Computed values

HSE06 on r2SCAN geometries gives an O atom (neighbours Ga at 1.90 Å (which has 3 O), Zn at 2.03 Å (4 O), In at 2.18 Å (6 O), In at 2.64 Å (6 O); 2.86 Å from the defect) at an O vacancy (charge +1; the missing O was bonded to 1 Ga and 2 Zn; nearest metals Ga at 1.7 Å, Zn at 2.1 Å, Zn at 2.4 Å, Ga at 3.2 Å and Ga at 3.4 Å) in am-InGaZnO4 (remark: not checked against measurements; a learned potential made the glass; it may ionize in a larger cell; this form is never the stable one in HSE06) an isotropic ¹⁷O hyperfine constant a_iso of -102 MHz, a smallest-magnitude principal value of the ¹⁷O hyperfine tensor of -93.0 MHz, a ¹⁷O hyperfine tensor eigenvalue of second-largest magnitude of -93.0 MHz and a principal ¹⁷O hyperfine coupling constant of largest magnitude of -120 MHz. HSE06 on r2SCAN geometries gives an O atom (neighbours Ga at 1.88 Å (which has 4 O), Ga at 1.92 Å (3 O), Ga at 1.96 Å (5 O); 2.39 Å from the defect) at an O vacancy (charge +1; the missing O was bonded to 1 In and 2 Ga; nearest metals Ga at 1.5 Å, Ga at 2.5 Å, In at 2.6 Å, In at 3.4 Å and Ga at 3.6 Å) in amorphous In-Ga oxide (In:Ga = 1:5) (remark: not checked against measurements; a learned potential made the glass; this form is never the stable one in HSE06) an isotropic ¹⁷O hyperfine constant a_iso of -85.0 MHz, a smallest-magnitude principal value of the ¹⁷O hyperfine tensor of -74.0 MHz, a ¹⁷O hyperfine tensor eigenvalue of second-largest magnitude of -74.0 MHz and a principal ¹⁷O hyperfine coupling constant of largest magnitude of -106 MHz. LAK on r2SCAN geometries gives an O atom (neighbours Ga at 1.92 Å (which has 3 O), Ga at 1.99 Å (4 O), Zn at 2.09 Å (5 O), In at 2.29 Å (5 O); 2.83 Å from the defect) at an O vacancy holding one H (charge 0; as H on metal; the missing O was bonded to 2 Ga and 1 Zn; nearest metals Ga at 1.7 Å, Zn at 1.9 Å, Ga at 1.9 Å, Ga at 2.9 Å and Zn at 3.5 Å) in a-InGaZnO (In:Ga:Zn = 1:3:2) (remark: not checked against measurements; a learned potential made the glass; this form is never the stable one in HSE06) an isotropic ¹⁷O hyperfine constant a_iso of -40.6 MHz, a smallest-magnitude principal value of the ¹⁷O hyperfine tensor of -33.9 MHz, a ¹⁷O hyperfine tensor eigenvalue of second-largest magnitude of -34.1 MHz and a principal ¹⁷O hyperfine coupling constant of largest magnitude of -53.8 MHz. LAK on r2SCAN geometries predicts that an O atom (neighbours Ga at 1.93 Å (which has 4 O), In at 2.16 Å (5 O), In at 2.25 Å (6 O), In at 2.38 Å (4 O); 2.67 Å from the defect) at an O vacancy (charge +1; the missing O was bonded to 3 In and 1 Zn; nearest metals In at 1.4 Å, In at 2.5 Å, In at 2.6 Å, Zn at 2.6 Å and Zn at 3.6 Å) in a-InGaZnO (In:Ga:Zn = 2:1:1) (remark: not checked against measurements; a learned potential made the glass; it may ionize in a larger cell; this form is never the stable one in HSE06) has an isotropic ¹⁷O hyperfine constant a_iso of -110 MHz, a smallest-magnitude principal value of the ¹⁷O hyperfine tensor of -102 MHz, a ¹⁷O hyperfine tensor eigenvalue of second-largest magnitude of -102 MHz and a principal ¹⁷O hyperfine coupling constant of largest magnitude of -126 MHz.